DFT results

| formula | symmetry | theory | volume [Å^3/atom] |
|---|---|---|---|
| Ag2SnS2Te | Imm2 | PET-OMat-S (machine-learned potential) | 27.9 |